Calculations on the gas-phase dissociative ionization e⁻ + ZnEt(OSiH3) → Zn(OSiH3) + C2H5⁺ + 2 e⁻ with PBE0-D3(BJ)//ωB97X-D3(BJ) (remark: not checked against measurements) yield a thermochemical threshold energy at 0 K of 11.06 eV.

With CCSD(T)//ωB97X-D3(BJ), we obtain for the gas-phase ion-pair formation e⁻ + SiH3(OSiMe3) → SiH2(OSiMe3)⁺ + H⁻ + e⁻ (remark: not checked against measurements) a thermochemical threshold energy at 0 K of 9.91 eV.

Calculations on the gas-phase DI channel e⁻ + SiHBr2I → 2e⁻ + SiBr2I⁺ + H with CCSD(T)//ωB97X-D3(BJ) (remark: not checked against measurements) yield a thermochemical threshold energy at 0 K of 11.12 eV.

Calculations on the gas-phase ion-pair formation e⁻ + Sn(tBu)(NMe2)3 → Sn(NMe2)3⁻ + tBu⁺ + e⁻ with r2SCAN-D4//ωB97X-D3(BJ) (remark: not checked against measurements) yield a thermochemical threshold energy at 0 K of 6.38 eV.

With ωB97M-V//ωB97X-D3(BJ), we obtain for the gas-phase dissociative ionization e⁻ + HCOOMe → OCH3 + HCO⁺ + 2 e⁻ (parent molecule: methyl formate) a thermochemical threshold energy at 0 K of 12.40 eV.

Calculations on the gas-phase dissociative electron attachment e⁻ + Al(vinyl)2 → Al(vinyl)⁻ + C2H3 with CCSD(T)//ωB97X-D3(BJ) (remark: not checked against measurements) yield a thermochemical threshold energy at 0 K of 2.07 eV.

With B2GP-PLYP-D3(BJ)//ωB97X-D3(BJ), we obtain for the gas-phase DEA reaction RuF2(CO) + e⁻ → RuF(CO)⁻ + F (remark: not checked against measurements) a thermochemical threshold energy at 0 K of 1.66 eV.

Calculations on the gas-phase dissociative ionization e⁻ + V(NEtMe)3 → V(NEtMe)2⁺ + NEtMe + 2 e⁻ with r2SCAN-D4//ωB97X-D3(BJ) (remark: not checked against measurements) yield a thermochemical threshold energy at 0 K of 8.58 eV.